Calculated properties

thermal atomic layer deposition of Pt on Pt(111) using Pt(CH3)2(cod) followed by O2 and then H2, doses: 10 Pa for 2 s then 100 Pa for 10 s then 100 Pa for 10 s, with 5 s purges, cod: 1,5-cyclooctadiene / a mean-field microkinetic model on r2SCAN+rVV10//rev-vdW-DF2 (worse than guessing on published processes) (remark: this model missed its lab check; the precursor already loosens a ligand as it lands; the model has no sink for the precursor's carbon, so any that stays limits growth) / lowest temperature of the ALD window (scanned from 50 to 400 °C): 250 °C
thermal ALD of TiSi2 on Si/Ti-terminated C54-TiSi2(131) (axes a < b < c) from TiI4, then SiH4, doses: 10 Pa for 2 s then 100 Pa for 10 s, with 5 s purges / a mean-field microkinetic model on RPBE//rev-vdW-DF2 (worse than guessing on published processes) (remark: this model missed its lab check; some by-products' volatility is assumed; saturation is unsure, as dense layers rebuild the surface) / lowest temperature of the ALD window (scanned from 50 to 400 °C): 250 °C
three-step thermal ALD of W on the W(110) surface with sequential W(C6H6)2, O3 and H2 exposures, doses: 10 Pa for 2 s then 100 Pa for 10 s then 100 Pa for 10 s, with 5 s purges / a mean-field microkinetic model on rev-vdW-DF2 (worse than guessing on published processes) (remark: this model missed its lab check; the model has no sink for the precursor's carbon, so any that stays limits growth; saturation is unsure, as dense layers rebuild the surface; rests on which adsorbates are assumed to crowd each other; the precursor may go on decomposing, so the real window may end far lower; the film may be impure; near this end, the lack of growth may be false, as a ligand can't leave in the model) / lowest temperature of the ALD window (scanned from 50 to 400 °C): 300 °C
thermal ALD of Ru on Ru(10-11) from RuCp2, then H2O, doses: 10 Pa for 2 s then 100 Pa for 10 s, with 5 s purges / a mean-field microkinetic model on optB88-vdW//rev-vdW-DF2 (worse than guessing on published processes) (remark: this model missed its lab check; the model has no sink for the precursor's carbon, so any that stays limits growth) / lowest temperature of the ALD window (scanned from 50 to 400 °C): 300 °C
thermal Ir ALD (precursor: Ir(COD)Cp, reactant: N2H4, substrate: Ir(100)), doses: 10 Pa for 2 s then 100 Pa for 10 s, with 5 s purges, cod: 1,5-cyclooctadiene / a mean-field microkinetic model on optB88-vdW//rev-vdW-DF2 (worse than guessing on published processes) (remark: this model missed its lab check; the model has no sink for the precursor's carbon, so any that stays limits growth; near this end, the cycles swing, perhaps falsely, and their mean is taken) / lowest temperature of the ALD window (scanned from 50 to 400 °C): 350 °C
thermal ALD of MoSi2 on Si-terminated hexagonal MoSi2(10-11) from MoI4, then Si3H8, doses: 10 Pa for 2 s then 100 Pa for 10 s, with 5 s purges / a mean-field microkinetic model on rev-vdW-DF2 (worse than guessing on published processes) (remark: this model missed its lab check; growth from the precursor alone may be false; whether it grows is reversed if a metal atom can join or leave the film with one halogen; saturation is unsure, as dense layers rebuild the surface; rests on which adsorbates are assumed to crowd each other; the precursor may go on decomposing, so the real window may end far lower; the film may be impure; a dose's limit may be the assumed depth at some temperatures) / lowest temperature of the ALD window (scanned from 50 to 400 °C): 175 °C / highest temperature of the ALD window (scanned from 50 to 400 °C): 175 °C